Simulation summary

Within DFT-HSE06, orthorhombic NiRu2Sc3 in Cmmm is found to have a computed band gap of 0.0 eV.
monoclinic ZnAg2GeS3Te in Cm was studied in DFT-r2SCAN, where its computed band gap equals 0.5 eV.
cubic Ag2ScMg in Fm-3m (on the lattice of MgScCu2) was studied in DFT (LDA), where its computed band gap equals 0.0 eV.
trigonal Ga2AlPd2Y in P-3m1 was studied in r2SCAN+SOC, where its computed band gap equals 0.0 eV.
Within PBEsol+DMFT, Co2CuAl in Fmmm is found to have a computed band gap of 0.0 eV.
Within MN12-SX, orthorhombic SrO2 in Pna2_1 (on the lattice of CaO2) is found to have a computed band gap of 5.6 eV.
Within WC, CsZn2BO3Cl2 in R32 is found to have a computed band gap of 3.9 eV.
Within r2SCANh, tetragonal BiGa2As in P-4m2 (remark: doubtful: the k-mesh, or the interpolation on it, may be too coarse) is found to have a computed band gap of 0.2 eV.
Within DFT-HSE06, tetragonal SnLaMg in P4/nmm is found to have a computed band gap of 0.0 eV.
Within r2SCAN-L, cubic Cu2Ge in Fm-3m is found to have a computed band gap of 0.0 eV.
Within OFR2, tetragonal Ta2Si in I4/mcm (+2.4% uniaxial strain along [100], other dimensions held) is found to have a computed band gap of 0.0 eV. Measurements on unstrained Ta2Si (I4/mcm) find a band gap of 0 eV (metallic, no gap).
Ba2In3Sn in Cm was studied in DFT-HSE06, where its computed band gap equals 0.0 eV.
tetragonal Ga2NiFe5 in I4/mmm was studied in DFT-HSE06, where its computed band gap equals 0.0 eV.
Within DFT-HSE06, YScIn2N4 in P-42m is found to have a computed band gap of 1.8 eV.
Within HISS, HfTiOS in R3m is found to have a computed band gap of 0.0 eV.
Al2Te5 in Cmc21 (+1% biaxial strain in the (001) plane) was studied in optB88-vdW, where its computed band gap equals 1.1 eV.
rhombohedral TaAu3SSe3 in R3m was studied in DFT (LDA), where its computed band gap equals 0.2 eV.
triclinic ordered MgSi1.5Ge0.5O5 in P-1 was studied in DFT-PBEsol, where its computed band gap equals 4.0 eV.
KAlS2 in I-4m2 was studied in DSH, where its computed band gap equals 4.6 eV.
Within DFT-HSE06, tetragonal In3Na in I4/mmm is found to have a computed band gap of 0.0 eV.
K2Cu2SeS in C2/m was studied in DFT-r2SCAN, where its computed band gap equals 0.7 eV.
Within DFT-HSE06, orthorhombic ordered Cs0.5Rb1.5CuO2 in Amm2 is found to have a computed band gap of 1.9 eV.
LaGaOSeS in P21/m was studied in r2SCAN+D3(BJ)-ATM, where its computed band gap equals 2.1 eV.
Within TASK, AlGa2AsO7 in Cm (on the lattice of AlGa2PO7) is found to have a computed band gap of 5.3 eV.